First-principles data

[DFT (r2SCAN)] pyrochlore Y2Ge2O7 (Fd-3m), ε_[111] = -1.2%, uniaxial: strain-induced change in total energy = 1.636 meV/atom, uniaxial stress σ (positive in tension) = -3.751 GPa
[PBE+D3(BJ)] ordered Mg0.5Zn0.5Te (P3m1), (0001) biaxial strain, ε = -1.6%: strain-induced change in total energy = 4.437 meV/atom, mean in-plane stress (negative in compression) = -1.335 GPa
[PBE+D3(BJ)] Si2N2O (Cmc21), +1% biaxial strain in the (100) plane: strain-induced change in total energy = 1.900 meV/atom, mean in-plane stress (negative in compression) = 2.536 GPa
[MACE-MPA-0 (machine-learned potential)] Ti6CN5 (P2/m), +3% uniaxial strain along [010]: strain-induced change in total energy = 11.12 meV/atom, uniaxial stress σ (positive in tension) = 12.18 GPa
[DFT (PBEsol)] Mg2TiGeO6 (R3), ε_biax = +1.5% in the (0001) plane, all other strains zero: strain-induced change in total energy = 6.014 meV/atom, mean in-plane stress (negative in compression) = 6.720 GPa
[DFT (PBEsol)] Ru5Ir (P-6m2), [1-100] axis strained by +2.4%, remaining dimensions unchanged: strain-induced change in total energy = 13.39 meV/atom, uniaxial stress σ (positive in tension) = 13.88 GPa
[PET-OMat-S (machine-learned potential)] ordered PbHf0.5Ti0.5O3 (R3m), (11-20) biaxial strain, ε = +1.5%: strain-induced change in total energy = 3.633 meV/atom, mean in-plane stress (negative in compression) = 2.765 GPa
[DFT (PBE)] A15 V3Pt (Pm-3n), +3% biaxial strain in the (110) plane, other dimensions held (remark: doubtful): strain-induced change in total energy = 35.61 meV/atom
[PBE+D3(BJ)] Bi2S3 (R-3m), ε_[11-20] = +1%, uniaxial: strain-induced change in total energy = 0.509 meV/atom, uniaxial stress σ (positive in tension) = 0.700 GPa
[DFT (PBEsol)] Al2SeS, sheet, -0.75% biaxial strain in its plane: strain-induced change in total energy = 1.260 meV/atom, avg. in-plane σ2D (tension > 0) = -0.789 N/m
[PET-OMat-S (machine-learned potential)] ScLuO3 (P3m1), ε_[1-100] = -1%, uniaxial: strain-induced change in total energy = -0.182 meV/atom, uniaxial stress σ (positive in tension) = 0.419 GPa
[PET-OMat-S+D3(BJ) (machine-learned potential)] ordered CdSe0.2Te0.8 (I-4), [110] axis strained by +4.5%, remaining dimensions unchanged: strain-induced change in total energy = 11.90 meV/atom, uniaxial stress σ (positive in tension) = 2.472 GPa
[DFT (r2SCAN)] ordered In0.5Ga0.5Se (I222), (001) biaxial strain, ε = +2.4%: strain-induced change in total energy = 5.614 meV/atom, mean in-plane stress (negative in compression) = 1.451 GPa
[PBE+D3(BJ)] BiInSb2Te6 (Cm), ε_[010] = -1%, uniaxial: strain-induced change in total energy = 0.519 meV/atom, uniaxial stress σ (positive in tension) = -0.481 GPa
[CHGNet 0.3.0 (machine-learned potential)] pseudobrookite-type MgTi2O5, strained +4.5% in shear between [010] and [001]: strain-induced change in total energy = 4.010 meV/atom, shearing stress (τ) = 2.409 GPa
[rigid-ion Morse (force field)] ordered Mg0.5Zn0.5O (R-3m), ε_biax = +2.25% in the (0001) plane, all other strains zero: strain-induced change in total energy = 11.89 meV/atom, mean in-plane stress (negative in compression) = 8.629 GPa